{"compound": "Cu3B2O6", "space_group": "P-1", "system": "along: 6 0 -1", "method": "r²SCAN+U+rVV10", "ideal tensile strength [GPa]": 4.9, "critical strain at the ideal tensile strength [%]": 15}